Formula & Space group & Case & Functional & Remark & Result \\
\hline
orthorhombic disilicon dinitride oxide & Cmc2₁ & N antisite on the O site, net magnetization 1 μB (q = 0), 0 μB (q = -1) & HISS + one-dimensional multiphonon theory with HSE06 coupling & from an extrapolated curve; other routes probably dominate; such values missed their lab check badly, and real capture can be far faster & hole trapping cross-section at room temperature, direct multiphonon mechanism, trap charge -1 before capture 1.6e-16 cm² \\
gas-phase protolysis Sc(Me-amd)3 + N2H4 → Sc(Me-amd)2(NH2NH) + HMe-amd & - & HMe-amd: N,N'-dimethylacetamidine, Me-amd: N,N'-dimethylacetamidinate & r2SCAN-D4//ωB97X-D3(BJ) & the same calculation in ωB97M-V missed its lab check on activation energies; the saddle lies below the separated products & ΔH‡ (298 K, singlet path, vs. separated reactants) -42.5 kJ mol⁻¹ \\
aqueous cleavage of the Si-Sb bond of SiH2(OH)-SbH2 (a cluster model of antimony-doped silicon) by water (helped by NH3) & - & 3 additional explicit water molecules, 1 M etchant, associative mechanism & ωB97M-V/SMD//B3LYP-D4 & this method missed its lab check; the change with temperature is unreliable & ΔG‡ at 80 °C (maximum rise in G from the reactants or any prior minimum) 65.8 kJ mol⁻¹; per-bond log10 TST rate (rate in s⁻¹) for 1 M etchant at T = 80 °C 3.1 \\
HfO₂/Ge(001) interface & - & Ge atom (bonded to 1 F at 1.78 Å and 3 Ge at 2.45 to 2.46 Å; bonded to the added F; 0.7 Å into the Ge from the interface) at a Ge dangling bond (backed by three Ge) with added F (charge 0; 0.1 Å into the amorphous HfO2 from the interface) in a stack & r2SCAN ΔSCF on HSE06 geometries & atoms' shifts narrowly missed their lab check; one small model of the interface; includes a wider rearrangement of the stack; atoms move off their sites & Ge 2p core-level shift relative to the same atom in the defect-free structure 0.35 eV \\
a single C adatom on Al(110) & - & - & transition-state theory on RPBE & the same calculation in r2SCAN+rVV10 missed its lab check on barriers; the prefactor is assumed, and may be tenfold off & per-path rate constant for hopping in the lowest-barrier direction at 25 °C 7100 s⁻¹; per-path rate constant for hopping in the lowest-barrier direction at 100 °C 560000 s⁻¹; per-path rate constant for hopping in the lowest-barrier direction at 250 °C 8.7e+07 s⁻¹; per-path rate constant for hopping in the lowest-barrier direction at 400 °C 1.5e+09 s⁻¹ \\
Ba/Nb co-doped orthorhombic Pbcn HfO₂ with 3.12% Ba and 6.25% Nb on the cation sites & - & zero stress, one Hf₂₉Nb₂BaO₆₄ special quasirandom structure (SQS) & HSE06 on r2SCAN+rVV10 geometries & not checked against measurements & relative energy (polar Pca2_1 phase = 0) -19.3 meV per formula unit \\
zinc-blende Si₀.₅Ge₀.₅ & - & Si-site Co, an ordered alloy, charge 0, spin 1/2, about C3v symmetry, nucleus: Ge with 4 Si at 2.39 to 2.40 Å, 6.05 Å from the atom with the most spin, mean of 3 alike & r2SCAN on HSE06 geometries & may be spin-contaminated; the isotropic part lacks core polarization & isotropic ⁷³Ge hyperfine constant -6.50 MHz; ⁷³Ge dipolar hyperfine constant T (A∥ = a_iso + 2T) -0.92 MHz \\
Al₂O₃ on (0001) GaN & - & Ga atom (bonded to 1 H at 1.77 Å, 3 N at 1.98 to 2.09 Å and 1 O at 2.04 Å; bonded to the added H; 0.7 Å into the GaN from the interface at the Ga face (0001) of GaN) at interstitial H (charge -1; 0.1 Å into the amorphous Al2O3 from the interface at the Ga face (0001) of GaN) in a stack & HSE06 ΔSCF & atoms' shifts narrowly missed their lab check; one small model of the interface; the glass has partly ordered & Ga 2p core-level shift relative to the same atom in the defect-free structure -0.83 eV \\
In-Zn-O in the amorphous phase (In:Zn at. ratio 1:2) & - & Zn atom (bonded to 4 O; 2.41 Å from the defect) at an O vacancy holding two H (charge +2; as one H on metal and a hydroxyl; the missing O was bonded to 2 In and 2 Zn; nearest metals In at 2.1 Å, Zn at 2.1 Å, Zn at 2.4 Å, In at 2.8 Å and Zn at 3.0 Å) & r2SCAN & not checked against measurements; a learned potential made the glass; without the cell's charged background, about 0.2 eV higher per unit of positive charge; with the core hole its sign may differ & initial-state chemical shift of the Zn 1s binding energy from its mean in the defect-free film -0.19 eV; initial-state Zn 1s core-level binding energy shift relative to the same atom in the defect-free structure 0.26 eV \\
transition state of the gas-phase protolysis MoO2(acac)2 + CH3OH → MoO2(CH3O)(acac) + Hacac & - & singlet path; Hacac: acetylacetone (enol), acac: acetylacetonate & ωB97X-D3(BJ) & - & r_H–O (forming bond) 1.22 Å; Mayer bond order of the forming H-O bond 0.52 \\
amorphous In-Ga-Zn oxide (In:Ga:Zn = 1:1:2) & - & O atom (neighbours Ga at 1.82 Å (which has 4 O), Zn at 1.93 Å (4 O), Ga at 1.93 Å (4 O); 2.91 Å from the defect) at an O vacancy (charge 0; the missing O was bonded to 2 In and 1 Ga; nearest metals Ga at 1.5 Å, In at 1.7 Å, In at 2.2 Å, Ga at 3.3 Å and Ga at 3.5 Å), 1 eV broadening, energy scale calibrated to ZnO's measured peak & LAK with a full core hole on r2SCAN geometries & such values missed their lab check; a learned potential made the glass & oxygen K-edge photoabsorption onset (defined by σ reaching 0.25 Mb) 532.05 eV; centre of gravity of the oxygen K-edge X-ray absorption spectrum over 528–548 eV 538.78 eV; O K-edge XANES peak energy (peak 1 of 2) 535.9 eV; O K-edge photoabsorption peak location (no. 2 of 2) 541.9 eV \\
hexagonal La2O3 & P-3m1 & Al on La's site next to Y on La's site, charge +1, spin 1/2, about C1 symmetry, nucleus: Y with 7 O at 2.25 to 2.61 Å, part of the defect, 2.47 Å from the atom with the most spin & DD-PBE0 on HSE06 geometries & a lower, rearranged state exists; the isotropic part lacks core polarization & ⁸⁹Y Fermi contact coupling a_iso 6.83 MHz; ⁸⁹Y uniaxial hyperfine constant (A∥ − a_iso)/2 0.18 MHz \\
cubic calcium difluoride & Fm3̄m & O–Y defect pair (O_F–Y_Ca), Cs-symmetric defect, net charge +1 & PBEsol at r2SCAN's lattice & - & d(O–Y) at the defect 2.277 Å \\
zinc-blende boron monoarsenide & - & H at an interstitial site, charge -1, C3v symmetry, local vibrational mode: the 2nd highest of 4, a bend or wag of H across its bond to B, 2-fold degenerate & r2SCAN & - & ω_harm 1193 cm-1; harmonic wavenumber for a supercell of 64 lattice sites with single-k-point sampling 1222 cm-1; ω_harm (defect H → D) 858 cm-1 \\
non-crystalline Si₃N₄ with areal densities of 4.3 fluorine atoms/nm² and 4.3 NH groups/nm² & - & etch step (*N)2(*NH)SiF + HCl(g) → (*N)(*NH)SiClF + *NH (HCl breaking the Si-N back bond (to *N)), fourfold-coordinated Si, initially 1.59 Å from F and 1.69/1.80/1.84 Å from its N neighbors, 1.80 Å bond dissociates, 1.16 nm² simulation cell & RPBE//r2SCAN+rVV10 & not checked against measurements; a ligand bridges two atoms, which the equation doesn't show; its edge-sharing tetrahedra may be unusually reactive; one patch of a glass that a learned potential made; one site of one small amorphous model; the surface is metastable, as it has a lower form & reaction energy from separated reactants to product 0.83 eV \\
zinc monoxide & - & O-site As, net magnetization 2 μB (q = +1), 1 μB (q = 0) & HISS + one-dimensional multiphonon theory with HSE06 coupling & the carrier changes its orbital on the way; from an extrapolated curve; depends on where the coupling is taken; such values missed their lab check badly, and real capture can be far faster & hole trapping cross-section at room temperature, direct multiphonon mechanism, trap charge 0 before capture 1.4e-19 cm² \\
metathesis reaction RuH₂Cl₂ + SiH₄ → RuH₃Cl + SiH₃Cl in the gas phase & - & - & ωB97M-V on a saddle from the learned potential OrbMol-v2 & not checked against measurements; DFT didn't confirm this saddle & electronic energy of the transition structure in step 1 of the 2-step singlet mechanism referenced to the isolated reactants 27.1 kJ mol⁻¹; triplet-path TS energy relative to the isolated reactants (electronic, no ZPE) 99.9 kJ mol⁻¹ \\
a bilayer of H-WSeTe (Te-W-Se from the bottom) on H-WSeTe (Se-W-Te from the bottom) sliding from AbA BcB to AbA CaC stacking & - & sites lettered from the bottom, anions in capitals & HSE06-D3(BJ) on r2SCAN+rVV10 geometries & not checked against measurements & change in the electrostatic potential step (top vacuum minus bottom vacuum) 55.9 mV; switchable vertical polarization in 2D (half the absolute difference in areal dipole density between the two states) 0.248 pC/m \\
reaction (Cp)* → cyclo[CCHCHCHCH]* + H* on Si-terminated NiSi2(111) precovered with 5.2 CH3 per nm² & - & cell cross-section 1.15 nm^2 & r2SCAN+rVV10//rev-vdW-DF2 & the same calculation in rev-vdW-DF2 missed its lab check on clean surfaces' barriers & forward barrier E_a,fwd, referenced to the adsorbed reactant 1.14 eV; transition-state energy relative to the separately adsorbed products 1.30 eV; change in transition-state energy from the clean surface, with both energies relative to the gas 0.48 eV \\
AlN(101̄0) slab with a single H adsorbed on every top-layer N and a single NH₂ on every top-layer Al & - & band of the N-C stretch of CH2 bonded to C and N (mixed with the N-C stretch of CH3 bonded to N; 2 modes per cell) at the reacting site after the step N-H* + Hf(NEtMe)4 → N-Hf(NEtMe)3* + HNEtMe, supercell cross-section 0.9 nm² & r2SCAN+rVV10 & not checked against measurements; noisy force constants; the product may have lower forms & per-cell infrared absorption intensity for light polarized normal to the surface 18 km/mol \\
interstitial H near the interface of SiO2 on GaN(1-100) & - & 3.5 Å into the amorphous SiO2 from interface 2, bonded to 1 O at charge +1, bonded to 1 Si at charge -1 & HSE06 & one site in one model; its depth differs with its charge & integrated spin density in charge state +1 0.00 μB; nearest-neighbor distance of the H atom, to O, charge state +1 0.969 Å; IAO-based partial atomic charge on H at total charge +1 0.44 e \\
H₂O₂/Ni(111), clean surface & - & molecularly adsorbed at 1.20 per nm² & r2SCAN+rVV10 & this method missed its lab check; at best metastable, as a reacted form is lower in r2SCAN+rVV10 & adsorption energy (negative if bound) -0.72 eV \\
SiCl₃N(C(CH₃)(NCH(CH₃)₂))(CH(CH₃)₂)* → SiCl₂N(C(CH₃)(NCH(CH₃)₂))(CH(CH₃)₂)* + Cl* on the Co/Si-terminated CoSi₂(110) surface & - & - & r2SCAN+rVV10//rev-vdW-DF2 & the same calculation in rev-vdW-DF2 missed its lab check; a lower, chelated state may have been missed & forward barrier E_a,fwd, referenced to the adsorbed reactant 0.74 eV \\
lone W adatom on 3% biaxially compressed Ag(111) & - & - & transition-state theory on RPBE with r2SCAN+rVV10's prefactor & not checked against measurements; only a scale, as the barrier is under 3 kT & per-path rate constant for hopping in the lowest-barrier direction at 25 °C 5.2e+11 s⁻¹; per-path rate constant for hopping in the lowest-barrier direction at 100 °C 5.9e+11 s⁻¹; per-path rate constant for hopping in the lowest-barrier direction at 250 °C 6.9e+11 s⁻¹; per-path rate constant for hopping in the lowest-barrier direction at 400 °C 7.5e+11 s⁻¹ \\